Calculated properties

Q: What does r2SCAN+rVV10 give for a surface W atom (bonded to O and 10 W, and to O of the adsorbate; 1.2 Å below the adsorbate-free surface's top heavy atom) beside the adsorbed product of the step MeOH → OMe* + H* (MeOH dissociates at a bond to H) on W(110), with half a layer of O in threefold hollows (2×1) (coverage 0.88 per nm²) (remark: the product may have lower forms)?
A: The bonded W–O distance is 2.06 angstrom, the shortest W-W bond distance is 2.65 angstrom, the largest bond length d(W–W) is 3.16 angstrom and the surface–adsorbate W–O bond length is 2.08 angstrom.

Q: What does r2SCAN+rVV10 give for a W atom (bonded to O and 4 Cl, and to 2 Ir of the surface) of intact adsorbed WOCl4 on clean (111) surface of iridium (coverage 0.98 × 10¹⁴ cm⁻²) (remark: partly dissociated, with a bond stretched by over 18%; at best metastable, as a reacted form is lower)?
A: The bonded W–O distance is 1.77 angstrom, the shortest W-Cl bond distance is 2.29 angstrom, the length of the longest tungsten–chlorine bond is 2.78 angstrom, the closest W–Ir contact distance to the surface is 2.50 angstrom, the d_max(W–Ir) to the surface is 2.86 angstrom and the height along the surface normal, measured from the adsorbate-free slab's topmost heavy atom is 2.2 angstrom.